Computed values

[HSE06 + Boltzmann transport with a constant mean free path] monoclinic scandium rhenium oxide (ScRe2O6) (space group P21/c), structure optimized with r2SCAN, axes chosen so that a > c > b (remark: not checked against measurements): three-axis-averaged transverse orbital Δρ/ρ(0) at Bℓ = 100 T nm (ℓ the mean free path) = 1.2 %, three-axis-averaged transverse orbital Δρ/ρ(0) at Bℓ = 1000 T nm (ℓ the mean free path) = 47 %, longitudinal Lorentz-force magnetoresistance Δρ/ρ0 (three-axis mean, B × mean free path = 100 T nm) = 0.76 %, longitudinal Lorentz-force magnetoresistance Δρ/ρ0 (three-axis mean, B × mean free path = 1000 T nm) = 21 %
[r²SCAN + Boltzmann transport with a constant mean free path] monoclinic rhodium telluride (Rh3Te4) (space group C2/m), structure optimized with r2SCAN, axes chosen so that a > c > b (remark: not checked against measurements): three-axis-averaged transverse orbital Δρ/ρ(0) at Bℓ = 100 T nm (ℓ the mean free path) = 1.7 %, three-axis-averaged transverse orbital Δρ/ρ(0) at Bℓ = 1000 T nm (ℓ the mean free path) = 44 %, longitudinal Lorentz-force magnetoresistance Δρ/ρ0 (three-axis mean, B × mean free path = 100 T nm) = 1.1 %, longitudinal Lorentz-force magnetoresistance Δρ/ρ0 (three-axis mean, B × mean free path = 1000 T nm) = 28 %
[PBEsol + Boltzmann transport with a constant mean free path] W2NiP3 (space group C2/m), r2SCAN structure, axes b < c < a (remark: not checked against measurements): three-axis-averaged transverse orbital Δρ/ρ(0) at Bℓ = 100 T nm (ℓ the mean free path) = 2.3 %, three-axis-averaged transverse orbital Δρ/ρ(0) at Bℓ = 1000 T nm (ℓ the mean free path) = 65 %, longitudinal Lorentz-force magnetoresistance Δρ/ρ0 (three-axis mean, B × mean free path = 100 T nm) = 1.5 %, longitudinal Lorentz-force magnetoresistance Δρ/ρ0 (three-axis mean, B × mean free path = 1000 T nm) = 33 %
[r²SCAN + SOC + Boltzmann transport with a constant mean free path] SrCu4As2 (space group R-3m), r2SCAN structure (remark: not checked against measurements): three-axis-averaged transverse orbital Δρ/ρ(0) at Bℓ = 100 T nm (ℓ the mean free path) = 0.93 %, three-axis-averaged transverse orbital Δρ/ρ(0) at Bℓ = 1000 T nm (ℓ the mean free path) = 39 %, longitudinal Lorentz-force magnetoresistance Δρ/ρ0 (three-axis mean, B × mean free path = 100 T nm) = 0.50 %, longitudinal Lorentz-force magnetoresistance Δρ/ρ0 (three-axis mean, B × mean free path = 1000 T nm) = 19 %